DFT results

Mo_Ni at the (101) twin boundary of MnP-type NiSi, 1 solute atom per 1.01 nm² by r2SCAN (remark: not checked against measurements; the fracture surfaces are metastable) => effect of solute on work of separation, per solute atom, Rice-Wang (positive = cohesion-enhancing, negative = embrittling), ground-state solute site on either fracture surface -1.26 eV, ΔW_sep (solute at its lowest-energy fracture-surface site) -0.20 J/m2, solute segregation energy to the free surface of NiSi, substitutional bulk reference, most favourable site on either fracture surface (negative favours segregation) -1.49 eV
Zn segregated to the coincidence interface between Mo(110) and Si-terminated 3C-SiC(111), areal solute density 1/0.84 nm⁻², commensurate 6:5 surface cells, θ = 19.5°, ε(SiC) = 2.3%, 0.2% by RPBE (remark: the same calculation in r2SCAN missed its lab check; an idealized interface, with no sites tried inside the SiC) => change in ideal work of separation per segregant atom, Rice-Wang thermodynamic model, segregant on the Mo fracture surface (negative if embrittling) -1.24 eV
C on an interstitial site of the Si-terminated NiSi2(111) / N-terminated TiN(111) coincidence interface, areal solute density 1/0.88 nm⁻², commensurate 7:12 surface cells, θ = 10.9°, ε(TiN) = -2.8%, -2.8% by PBEsol (remark: the same calculation in r2SCAN missed its lab check; an idealized interface, with no sites tried inside the TiN; the conductor would break within itself first; the fracture surfaces are metastable) => Rice-Wang embrittlement energy per solute atom, signed negative for embrittlers and positive for cohesion enhancers, solute ending up on the TiN fracture surface -1.62 eV
In impurity at the (11-22) symmetric tilt boundary with [1-100] tilt axis in hexagonal close-packed Ru, 1 solute atom per 0.95 nm² by PBEsol (remark: only its sign in r2SCAN was checked against measurements) => effect of solute on work of separation, per solute atom, Rice-Wang (positive = cohesion-enhancing, negative = embrittling), ground-state solute site on either fracture surface -2.23 eV